DFT results

We ran PBE on the (10-10) face of rhombohedral Hf2CO (R-3m) (film 4.7 angstroms in thickness) (remark: doubtful: it includes the strain energy of another functional's geometry) and found that its surface energy per unit area is 2.36 J m⁻².